formula, symmetry, case, functional, remark, result
splitting of surface-bound O3 into surface-bound O2 and O on the rhodium (211) surface already carrying 1.7 cyclopentadienyl ligands per square nanometer, -, 1.78 nm² cell, r2SCAN+rVV10//rev-vdW-DF2, not checked against measurements; an adsorbed state may be short-lived; it may split as it lands; the search may have missed a lower arrangement of the layer; the slab's lower magnetic state isn't used, "reaction energy relative to isolated adsorbed species, without coadsorbate interactions -3.02 eV"
titanium trialuminide, "I4/mmm, #139", "vacancy-mediated Rh diffusion, starting from Rh on Al's site and a vacancy of Al, whose lowest pair has Rh moved to Ti's site", RPBE on r2SCAN geometries, not checked against measurements; the host rearranges differently round the pair and the lone vacancy, impurity–vacancy binding energy (positive if attractive) 0.53 eV
sphalerite (zinc sulphide), -, Ge on the Zn site, r2SCAN with HSE06 band edges, a charge may not be stable; such peaks were too low in GaN, vertical emission energy for radiative electron capture by the +1 state 1.16 eV
"OH-covered bixbyite Y2O3(111), bridging OH site density 3.1 per nm²", -, "reaction OH* + CF3COOH → O2CCF3* + H2O (surface group's replacement), 1.94 nm² cell", rev-vdW-DF2//r2SCAN+rVV10, not checked against measurements, energy change on going from the separated reactants to the separated products -1.07 eV
HfZrO4, Pc, "Sr on Hf's site next to W on Hf's site, polar orthorhombic phase, Hf and Zr in alternate (001) planes, charge -2, spin 1, about C1 symmetry, nucleus: Sr with 8 O at 2.26 to 3.02 Å, part of the defect, 3.71 Å from the atom with the most spin", r2SCAN on HSE06 geometries, the isotropic part lacks core polarization, isotropic hyperfine interaction constant A_iso for ⁸⁷Sr -0.47 MHz; ⁸⁷Sr anisotropic hyperfine coupling b (A∥ = a + 2b) -0.14 MHz
zirconium in place of an tungsten atom in amorphous W64B20N16, -, mean over sites, DFT (r2SCAN), not checked against measurements; a learned potential made the glass; other atoms move most in some hops; some hops end in hardly any well; some hops differ from the host atom's; sites were chosen for an easy hop of the host's atom, "ΔQ relative to W self-diffusion (ΔEm − Eb, vacancy mechanism, Eb > 0 for attraction) -1.15 eV"
"wurtzite CuI, 180° domain wall, (10-10) wall plane", -, the zigzag inversion boundary IDB*, RPA@r2SCAN on r2SCAN+rVV10 geometries, "not checked against measurements; the functionals may have ended in unlike forms of the wall; a lower form on the path isn't counted; in a short cell, with convergence untested", σDW 57 mJ/m²
an antiparallel bilayer of CdI2-type CaBr2 sliding from AbC AcB to AbC BaC stacking, -, "sites lettered from the bottom, anions in capitals", DFT (LDA), not checked against measurements, monolayer 2D elastic constant C11 23.2 N/m; monolayer 2D elastic constant C12 4.5 N/m
aqueous equilibrium [Ce(H2O)8]³⁺ + C4H2O4²⁻ ⇌ [Ce(C4H2O4)(H2O)8]⁺, -, "ligand, in any protonation state: maleate", ωB97M-V/SMD//B3LYP-D4 with no outer waters, this method missed its lab check; the method's mean absolute error on like measurements is 9.3 log units, log10 of the complex formation constant at 25 °C 11.1; standard Gibbs energy of reaction (ΔrG°) at 25 °C -63.3 kJ/mol
Cu, Fm-3m, "Mn-S pair (Mn on Cu's site and S on Cu's site), 108-site supercell", DFT (r2SCAN), -, pair separation r(Mn–S) for the most stable structure identified 2.50 Å
W2 cluster adsorbed on clean NiAl(110), -, "lowest form found, unreacted with the surface", RPBE, the same calculation in r2SCAN+rVV10 missed its lab check, "average adatom–adatom binding energy per atom of the cluster, isolated-adatom reference (positive = attractive) 0.90 eV; E_(N−1) + E1 − EN (adsorbed clusters and isolated adatom) 1.80 eV; energy per metal atom referenced to the bulk phase of the metal 3.03 eV; per-atom atomization energy of the supported cluster, to free atoms and the bare surface 4.63 eV"
a-InGaO (In:Ga = 3:1), -, "O atom (bonded to 3 In; 2.37 Å from the defect) at an O vacancy with one H 2.3 Å away (charge -1; as H on metal; the missing O was bonded to 3 In; the metals nearest to the vacant site are In at 1.3 Å, In at 2.0 Å, In at 2.5 Å, In at 3.7 Å and In at 3.8 Å)", DFT (r2SCAN), "not checked against measurements; a learned potential made the glass; the structure isn't a minimum in HSE06; it may ionize in a larger cell; metals trap two of the electrons, and in HSE06 such forms are almost never as stable as charge +1; without the cell's charged background, about 0.2 eV higher per unit of positive charge; with the core hole its sign may differ", "O 1s binding energy shift in the initial-state approximation, relative to the O mean in the pristine film -0.29 eV; initial-state chemical shift of the O 1s XPS binding energy from the same atom's defect-free value -0.12 eV"
a-ZrO2 on a-Al2O3, -, O atom (bonded to 2 Al at 1.79 to 1.98 Å and 1 Zr at 2.04 Å; 4.8 Å from the defect's centre; 0.2 Å into the amorphous Al2O3 from the interface) at an O vacancy (charge 0; 0.9 Å into the amorphous Al2O3 from the interface) in a stack, hybrid DFT (HSE06), one small model of the interface; includes a wider rearrangement of the stack, IAO-derived net atomic charge q(O) in the ground state -0.84 e
SiH2I2* → SiH2I* + I* on Co/Si-terminated CoSi(100) with 1.9 Cp/nm² preadsorbed, -, 1.56 nm² cell, optB88-vdW//rev-vdW-DF2, "the same calculation in rev-vdW-DF2 missed its lab check on clean surfaces' barriers; the barrier may be too high, as the path starts above the reactants' lowest state", "Ea of the reverse step, with the products adsorbed apart as the reference 1.01 eV; apparent activation energy relative to the gas-phase reactant -1.84 eV"
adsorbate-free Ru(0001), -, "band of the symmetric Ru-N stretch of N bonded to two C and two Ru (mixed with the motion of the slab's own bonds; one mode per cell) at the reacting site after the step SiMe3* → SiMe2* + Me* (earlier: SiMe3(NMe2) dissociates at its bond to NMe2), 1.0 nm² cell", r2SCAN+rVV10, such values missed their lab check in r2SCAN+rVV10; the product may have lower forms, harmonic wavenumber 310 cm-1; harmonic wavenumber ν̃ of the deuterated analogue (D instead of H) 287 cm-1
amorphous 1:2:1 indium-gallium-zinc oxide, -, "H atom (of a hydroxyl; nearest O at 0.979 and 1.91 Å; its O has Zn at 1.95 Å (which has 4 O), Zn at 1.95 Å (4 O), In at 2.64 Å (4 O)) at interstitial H (charge -1; as a hydroxyl; nearest metals Zn at 2.3 Å, Zn at 2.4 Å, Ga at 2.6 Å, Zn at 2.8 Å and Ga at 3.1 Å)", LAK on r2SCAN geometries, "such values missed their lab check, which had only other elements; a learned potential made the glass; metals trap two of the electrons, and in HSE06 such forms are almost never as stable as charge +1", ²H quadrupole coupling constant C_Q 0.249 MHz; ηQ 0.10
reaction AlCpCl2* → AlCpCl* + Cl* on Al/Cu-terminated θ-CuAl2(101), -, -, rev-vdW-DF2, this method puts whole depositions too far uphill, "reaction energy relative to isolated adsorbed species, without coadsorbate interactions 0.05 eV"
monoclinic zirconium dioxide, "P21/c, #14", "Sr on the Zr site adjacent to Nb on the Zr site, charge -1", DFT (r2SCAN), such values missed their lab check, "initial-state shift in O 1s core-electron binding energy (ΔCEBE) from its perfect-crystal value, for a single atom 4.2 Å from the defect center -0.43 eV; initial-state shift in O 1s core-electron binding energy (ΔCEBE) from its perfect-crystal value, for a single atom 4.3 Å from the defect center -0.43 eV"
CO2 on a free-standing WS2 monolayer, -, "coverage 0.72 per nm², intact", r2SCAN+rVV10, -, "E_def,surf 0.00 eV; adsorbate deformation energy 0.00 eV; interaction energy between the distorted adsorbate and distorted surface -0.18 eV; adsorption energy contribution from nonlocal vdW correlation -0.12 eV; adsorption-induced change in zero-point energy 0.01 eV; harmonic wavenumber of the highest-frequency adsorbate mode 2403 cm-1"
Mg adatom on free-standing O-doped 1H-MoSe2 monolayer (one upper-face Se replaced by O), -, where it lands from above, r2SCAN+rVV10, -, "QTAIM charge of Mg 0.96 e; Hirshfeld spin population of Mg, N↑ − N↓ 0.00 μB; net spin moment 0.0 μB; nearest-neighbor Mg–O distance 1.98 Å"
one carbon atom on suspended monolayer 1H-WSe2 with a single top-side selenium vacancy, -, -, transition-state theory on HSE06-D3(BJ) on r2SCAN+rVV10 geometries, "not checked against measurements; bonds of the sheet break open; only between two bound sites, not for getting free; rough, by a factor of ten or more; no tunnelling", "log10 k in s⁻¹ for penetration from the landing site, arrival from above, 25 °C -74.6; log10 k in s⁻¹ for penetration from the landing site, arrival from above, 400 °C -25.7"
amorphous 5:1:6 indium-gallium-zinc oxide, -, "O atom (bonded to 1 In, 1 Ga and 2 Zn; 3.44 Å from the defect) at interstitial H (charge +1; as a hydroxyl; nearest metals In at 2.6 Å, Zn at 2.7 Å, In at 2.8 Å, In at 2.8 Å and Ga at 2.9 Å)", DFT (r2SCAN), such values missed their lab check; a learned potential made the glass, ¹⁷O QCC (C_Q) -1.69 MHz; ηQ 0.62
theta-aluminum oxide, "C2/m, #12", "vacancy on the O sublattice adjacent to Si on the Al site, charge -1, at a 3-fold site of O, C1 symmetry, atom: the defect's Si, with 3 O and 1 Al as neighbours", DFT (r2SCAN), -, single-atom spring constant k_max along the stiffest direction with all other atoms clamped 26.7 eV/Å²; middle eigenvalue of the on-site force-constant matrix with all other atoms held fixed 25.1 eV/Å²; smallest eigenvalue of the on-site force-constant matrix with all other atoms held fixed 16.7 eV/Å²
TiN(111)/orthorhombic Hf0.5Zr0.5O2/TiN(111) stack with 5.6 additional O atoms per nm², -, O atom (bonded to 3 Ti at 2.20 to 2.27 Å and 2 Zr at 2.30 to 2.37 Å; 3.0 Å from the defect's centre; 1.4 Å outside the electrode's outer plane that the polarization points away from) at N on O's site (1.3 Å outside the electrode's outer plane that the polarization points away from) in a stack, LAK ΔSCF on r2SCAN geometries, atoms' shifts narrowly missed their lab check; one small model of the interface; the oxide has a head-to-head domain wall, O 1s BE shift vs. the same atom without the defect -0.08 eV
zinc-blende CdTe, F-43m, "Cr on Cd's site, net spin 4 μB at charge 0 and 5 μB at charge -1", HISS, -, "offset ΔQ of the potential energy curve minima for charge states 0 and -1 4.09 amu^½ Å; largest atom displacement on changing charge state, 0/-1 0.11 Å"
diamond cubic silicon, -, "Zn at a substitutional site adjacent to Bi at a substitutional site, charge 0, spin 1/2, about Cs symmetry, nucleus: Zn with 3 Si at 2.33 to 2.44 Å and 1 Bi at 2.66 Å, part of the defect, 2.44 Å from the atom with the most spin", PBEsol on HSE06 geometries, probably depends on the cell's size, quadrupole coupling constant of ⁶⁷Zn -31.4 MHz; net unpaired spin inside the atomic Voronoi polyhedron 0.077 electrons
amorphous In-Ga-Zn oxide (In:Ga:Zn = 3:1:1), -, "In atom (bonded to 5 O at 2.08 to 2.20 Å), defect-free, quenched sample 6", DFT (r2SCAN), "such values missed their lab check, which had only other elements; a learned potential made the glass", ¹¹⁵In nuclear quadrupole coupling constant (C_Q) 163 MHz; ηQ 0.60
adsorbate-free Mo(110), -, "C atom (bonded to H, 2 C and Ru; one of 4 alike) of intact adsorbed Ru(EtCp)2, coverage 0.89 per nm²", r2SCAN on r2SCAN+rVV10 geometries, "partly dissociated, with a bond stretched by over 18%", Bader effective charge of carbon in the ground state -0.20 e; full span of initial-state C 1s XPS shifts within the set of like atoms (highest − lowest) 0.11 eV
"ZrF4 + SiHCl3 → Zr(SiCl3)F3 + HF (silylation, gas phase)", -, -, r2SCAN-D4//ωB97X-D3(BJ), not checked against measurements; an atom bridges the metal and another atom in the product, enthalpy of reaction at 298 K 219.7 kJ/mol
"β-phase Si3N4(0001) with mixed surface termination, 6.0 NH2 plus 6.0 NH per nm²", -, "etch step (*N)2(*NH)SiF + HCl(g) → (*N)(*NH)SiClF + *NH (HCl breaking the Si-N back bond (to *N)), 1.50 nm² cell", ωB97M-V//r2SCAN+rVV10, r2SCAN+rVV10 missed its lab check on barriers; a higher saddle may lie on the way; the saddle covers only a later part of the step; the saddle covers only part of the step, backward reaction barrier 0.25 eV
rhodium silicide, "P213, #198", "unsupported Ø 0.44 nm nanowire with [110] axial orientation, made, 8 atoms per repeat, as Rh4Si4, 300 K, current along the wire", PBEsol + non-self-consistent spin-orbit coupling on rescaled r2SCAN geometries, "not checked against measurements; partly reconstructed from the ideal cut; run without spin, though it may be magnetic", conductivity relative to bulk at the same constant relaxation time 11.0
GaSb, F-43m, "recoiling Sb atom, bonded to 4 Ga, 144-atom cell at 0 K, kicked along [-0.08 -1 -0.75], 33° from pointing at a bonded neighbour, on a line that passes 0.7 Å from the Sb atom 4.3 Å ahead, one trajectory after a recoil of 17.2 eV", r2SCAN molecular dynamics, -, displacement of the primary knock-on atom from its lattice site at 7.33 fs 0.38 Å; displacement of the primary knock-on atom from its lattice site at 11.77 fs 0.60 Å; displacement of the primary knock-on atom from its lattice site at 16.41 fs 0.82 Å; displacement of the primary knock-on atom from its lattice site at 24.06 fs 1.15 Å; displacement of the primary knock-on atom from its lattice site at 35.81 fs 1.58 Å; displacement of the primary knock-on atom from its lattice site at 51.71 fs 2.08 Å